Computed values

Compound, Symmetry, Functional, Remark, net magnetic moment μ [μ_B/atom]
bismuth tellurium chloride, P6₃mc, r²SCAN+rVV10, -, 0.00
SmTaO4, P2/c, r2SCAN meta-GGA, 4f moments left out, 0.00
BiSb, R-3m, r²SCAN+rVV10, -, 0.00
KSnH₃, R3m, r²SCAN+rVV10, -, 0.00
Ca₃CrN₄, P-42₁c, r2SCAN meta-GGA, -, 0.00
YThB2N2, C2/m, r2SCAN meta-GGA, -, 0.00
thiospinel MgZr₂S₄, -, r2SCAN meta-GGA, -, 0.00
yttrium tribromide, R-3, HSE06+D3, -, 0.00